r2SCAN + Boltzmann transport with a constant mean free path predicts that Hf3Cu4Si2 in P-62m, #189 (structure optimized with r2SCAN) (remark: this method missed its lab check; the mean Hall coefficient's sign depends on the scattering that is assumed; the bands' parts of the mean Hall coefficient nearly cancel, so unequal scattering could change even its sign) has a normal Hall coefficient at 295 K (low field along a, negative for n-type conduction) of -5.77 ×10⁻¹⁰ m³/C, an initial slope dρ_H/dB of the ordinary Hall resistivity at 295 K for B ∥ c (negative if electron-like) of 6.36 ×10⁻¹⁰ m³/C and a directionally averaged low-field Hall coefficient R_0 at T = 295 K of -1.73 ×10⁻¹⁰ m³/C. r2SCAN+rVV10 predicts that Mo(CO)6 adsorbed on a β-Si3N4(0001) surface terminated with 6.0 NH2 nm⁻² and 6.0 NH nm⁻² (intact molecule, surface coverage 0.67 nm^-2) has a net charge of the adsorbed species by Bader partitioning of -0.03 e and a vacuum level shift ΔE_vac due to adsorption of 0.10 eV. rev-vdW-DF2//r2SCAN+rVV10 gives the removal of one surface atom as H2O(g) on HBr-adsorbed a-InGaZnO4 (12.0 HBr/nm², initially bare surface) (1.16 nm² surface cell) (remark: not checked against measurements; a rebuilt layer, which a real surface needn't reach; an upper bound; one patch of a glass that a learned potential made) an E_removal (easiest site found, any ligands from the surface) of 0.70 eV. RPBE//r2SCAN+rVV10 predicts that the reaction BuSH → SH* + C4H9* (BuSH = butanethiol) on clean Cu(110) surface (1.08 nm² supercell) (remark: r2SCAN+rVV10 missed its lab check on barriers) has an activation barrier relative to the adsorbed state of 1.16 eV and a transition-state energy relative to the separated reactants of 1.21 eV. ωB97M-V//ωB97X-D3(BJ) predicts that the gas-phase DEA reaction Si2H5Cl + e⁻ → Si2H5 + Cl⁻ (parent molecule: chlorodisilane) (remark: not checked against measurements) has a reaction threshold energy from thermochemistry at 0 K of 0.99 eV. DFT-r2SCAN gives an O atom (neighbours Ga at 1.84 Å (which has 3 O), Ga at 1.89 Å (5 O), Ga at 1.90 Å (4 O); 2.74 Å from the defect) at an O vacancy (charge +1; the missing O was bonded to 2 In and 2 Ga; nearest metals Ga at 1.8 Å, In at 2.1 Å, In at 2.2 Å, Ga at 2.5 Å and Ga at 3.8 Å) in amorphous In-Ga oxide (In:Ga = 1:2) (remark: a learned potential made the glass; this form is never the stable one in HSE06) a spin-up minus spin-down s-electron count in the atomic PAW sphere of 0.006 electrons and an atomic p spin population (PAW sphere) of 0.053 electrons. DFT-PBEsol predicts that randomly located carbon vacancy defects (V_C) in TaC in Fm-3m, #225 (concentration 6% on the carbon sublattice, 2.9 per 100 sites overall) has a minimum interatomic distance r_min for C-C pairs of 3.09 Å, a shortest C–Ta distance of 2.12 Å and a minimum interatomic distance r_min for Ta-Ta pairs of 3.04 Å. r2SCAN on r2SCAN+rVV10 geometries predicts that I41/amd TiO2 (anatase) as a freestanding (101) slab 4 cation layers thick (5 adsorbed H2O per face in a 2×1 cell (39 Å²)) (remark: not checked against measurements; some molecules are loosely bound and turn easily; sensitive to the arrangement of H) has an absolute value of the vacuum-level discontinuity across the film of 0.02 eV. r2SCAN+rVV10//rev-vdW-DF2 predicts that the N(CH3)2 adsorbate on a tetragonal MoSi2(112) slab with Si termination and a pre-existing Si adlayer of 14.5 atoms/nm² (surface cell area 1.65 nm²) (remark: the same calculation in rev-vdW-DF2 missed its lab check on clean surfaces; the surface itself rearranges; the search may have missed a lower arrangement of the layer; the clean surface's cell may differ in width) has a change in E_ads with respect to the pristine surface (positive = less strongly bound) of -0.09 eV. rev-vdW-DF2//r2SCAN+rVV10 gives the reaction nPrCOOH → C4H7O* + O* + H* (in which further bonds part too; nPrCOOH = butanoic acid) on clean Mo(110) surface (1.12 nm² supercell) (remark: r2SCAN+rVV10 missed its lab check on barriers) an activation barrier relative to the adsorbed state of 0.46 eV and a transition-state energy relative to the separated reactants of -1.33 eV. r2SCAN on r2SCAN+rVV10 geometries predicts that the reaction Zr-O + H2O → Zr-OH + H-O of one molecule with one Zr-O bond in vitreous Zr2Al2O7 (one scissile bond of 2.18 Å selected for a low-lying transition state, with 6 O around the target Zr and 3 Zr around the leaving O, whose other bonds are at 104° and 133° to it) (remark: barely checked against measurements; a learned potential made the glass; other bonds change too; probably about 0.2 eV too low, to judge by coupled cluster on molecules; the search is unsure in glasses with a metal; includes the molecule's move from another atom, where it may react more easily; next to no barrier is left with zero-point energy; the attacked bond doesn't fully break; a higher saddle may lie on the way) has a reaction barrier measured from the molecule's most stable state beside the bond of 0.01 eV. DFT (LDA) predicts that Al-doped polar orthorhombic ZrO2 (Pca2₁) with Al on 6.25% of cation sites and charge-compensating vacancies on 1.56% of O sites ((001) epitaxial film, biaxial strain of +1%, alloy modelled by one Zr30Al2O63 SQS, spatially uniform switching by oxygen transit through the metal planes, via Pbcm) (remark: the same calculation in r2SCAN+rVV10 missed its lab check; real films switch at far lower fields) has an E_c,int from the path's maximum slope, forward direction of 17.1 MV/cm and an E_c,int from the path's maximum slope, backward direction of 13.6 MV/cm. RPBE on r2SCAN+rVV10 geometries gives one Cr atom on unsupported monolayer hexagonal BN containing a Stone-Wales defect (remark: not checked against measurements; the atom heals the defect; a trap on the path costs more to leave; from below, a trap on the path costs more to leave; the highest hop lies on one face, not in the crossing) a permeation barrier through the sheet from the upper side, relative to the adsorption site where the atom lands of 0.51 eV and a crossing barrier from the lower face to the upper face, with the landed adatom as initial state of 0.73 eV. r2SCAN+rVV10 predicts that ZB AlN containing 33.3% dysprosium (cation basis) (stress-free, Al32Dy16N48 SQS supercell, one configuration) has a Q_Bader(Al), mean of 2.48 e, a Q_Bader(Dy), mean of 1.85 e and a Q_Bader(N), mean of -2.27 e. rev-vdW-DF2 gives the band of the C-H stretch of CH bonded to two C and Hf (5 modes per cell) at the reacting site before the step O-Hf(C5H5)(NMe2)2* → O-HfH(C5H5)(NMe2)* + MeN=CH2 (earlier: HfCp(NMe2)3 binds at O-H and loses NMe2 as HNMe2) on α-cristobalite SiO2(101) surface with 4.9 single silanol groups per nm² (cell area 1.6 nm²) (remark: not checked against measurements) an infrared intensity per cell for polarization perpendicular to the surface of 4.7 km/mol. HSE06 on r2SCAN geometries predicts that an O atom (bonded to 1 In, 1 Ga and 1 Zn; 2.90 Å from the defect) at an O vacancy holding one H (charge -1; as H on metal; the missing O was bonded to 2 In, 1 Ga and 1 Zn; nearest metals Ga at 1.8 Å, In at 1.9 Å, Zn at 2.6 Å, In at 3.0 Å and Ga at 3.6 Å) in a-In–Ga–Zn–O with cation ratio In:Ga:Zn = 1:3:2 (remark: such values missed their lab check; a learned potential made the glass; it may ionize in a larger cell; metals trap two of the electrons, and in HSE06 such forms are almost never as stable as charge +1) has an oxygen-17 quadrupolar coupling C_Q of 5.43 MHz. r2SCAN ΔSCF on HSE06 geometries gives a Si atom (bonded to 3 C at 1.90 Å; 0.0 Å from the defect's centre; 0.7 Å into the 4H-SiC from the interface at the Si face (0001) of 4H-SiC) at a Si dangling bond (backed by three C) (charge 0; spin moment 1 μB; 0.7 Å into the 4H-SiC from the interface at the Si face (0001) of 4H-SiC) in a stack of SiO2/4H-SiC structure (polar faces) after nitridation (remark: atoms' shifts narrowly missed their lab check; one small model of the interface; the mean of any spin-split line; the frozen core made Si's shifts 12% too large in test molecules) an E_B(Si 2p, with defect) − E_B(Si 2p, same atom without defect) of -0.17 eV. RPBE//rev-vdW-DF2 gives the reaction Ru(Me-amd)2(CO)2* → Ru(CH3NC(CH3)NCH2)(Me-amd)(CO)2* + H* on Ru(0001) precovered with 5.0 H per nm² (1.59 nm² cell, Me-amd: N,N'-dimethylacetamidinate) (remark: the search may have missed a lower arrangement of the layer) an activation barrier relative to the adsorbed reactant of 0.69 eV, a transition-state energy relative to the gas-phase reactant of 0.60 eV and a transition-state destabilization relative to the clean surface, both energies referenced to the gas (positive = less stable) of 0.12 eV. PBEsol (partly with r2SCAN force constants) + T-matrix and Boltzmann transport predicts that gold incorporated on the carbon sublattice in 4H-SiC in P63mc, #186 (4H polytype, C(h) site, q = +1, no phonon-carrier scattering, defect concentration 1×10²⁰ cm⁻³, T = 300 K, RTA) (remark: the same calculation in r2SCAN missed its lab check on dopants that give free carriers; the defect's scattering is probably a little low; from a small supercell, whose images affect the defect strongly) has a 50% accumulation frequency of the lattice thermal conductivity of 5.9 THz and a phonon MFP at 50% thermal conductivity accumulation of 63 nm. r2SCAN+rVV10//rev-vdW-DF2 predicts that CH3CHC adsorbed on Si-terminated C54-TiSi2(111) (remark: the same calculation in rev-vdW-DF2 missed its lab check) has a formation energy referenced to gas-phase CH4 and H2 of 3.16 eV. transition-state theory on r2SCAN+rVV10 gives RuO4 adsorbed on a full inhibitor layer of butylamine (bound by BuNH2 → C4H10N* + ½ H2; 5.6 per nm²) on clean TiN(100) surface (1.78 nm² supercell) (remark: not checked against measurements; with estimated vibrations) an Arrhenius E_des for intact molecular desorption at 250 °C of 2.76 eV, a log10(A_des / s⁻¹) for molecular desorption at 250 °C of 17.8, a log10 of the rate coefficient for molecular desorption in s⁻¹ at 150 °C of -15.1, a log10 of the rate coefficient for molecular desorption in s⁻¹ at 250 °C of -8.8 and a log10 of the rate coefficient for molecular desorption in s⁻¹ at 350 °C of -4.5. ωB97M-V//ωB97X-D3(BJ) gives the gas-phase dissociative ionization e⁻ + Si(NMe2)2(OiPr) → Si(NMe2)2⁺ + OiPr + 2 e⁻ (remark: not checked against measurements) a reaction threshold energy from thermochemistry at 0 K of 10.40 eV. rev-vdW-DF2//PBE0-D3(BJ) gives the gas-phase reaction AlH2(EtCp) → AlH + EtCpH (EtCpH: 1-ethylcyclopentadiene) (remark: the same calculation in ωB97M-V missed its lab check on main-group barriers; the saddle lies below the separated products; a bond opens before this saddle, over an unknown barrier) an enthalpy barrier at 298 K for one step of 170.5 kJ mol⁻¹. ωB97M-V/SMD//B3LYP-D4 predicts that the aqueous oxidation of the Si-Si bond of SiH-Si across the dimer of a nine-atom cage cut from Si(100) and capped with H (a cluster model of silicon) by HO2⁻ (3 further explicit waters, etchant at 1 mol/L, multistep oxidation) (remark: this method missed its lab check) has a gas-phase electronic energy component of the Gibbs free energy of activation at 25 °C of -107.8 kJ mol⁻¹, a continuum solvation contribution to ΔG‡ at 25 °C of 93.4 kJ mol⁻¹, a ZPE contribution to ΔG‡ at 25 °C of 3.8 kJ mol⁻¹, a thermal correction to ΔH‡ at 25 °C (ZPE not included) of 1.9 kJ mol⁻¹ and an entropy term (-TΔS) of the free energy barrier at 25 °C of 51.9 kJ mol⁻¹.